Simulation summary

surface decomposition of MoOBr3* to MoBr3* + O* on the Si termination of Mo3Si(110) was studied in rev-vdW-DF2 (remark: this method missed its lab check), where its barrier height from the adsorbed reactant to the transition state equals 0.84 eV.

Within optB88-vdW//rev-vdW-DF2, the reaction CCCHCHCC* → CCCHCCC* + H* on Al/Ir-terminated IrAl(110) (remark: the same calculation in rev-vdW-DF2 missed its lab check; a much lower path may exist) is found to have a barrier height from the adsorbed reactant to the transition state of 2.07 eV.